Formula, Space group, System, Theory, Work function φ [eV]
Cu7Pd2, "P-31m, no. 162", "(11-20) surface plane, 4.5 Å film", r2SCAN+SOC, 4.69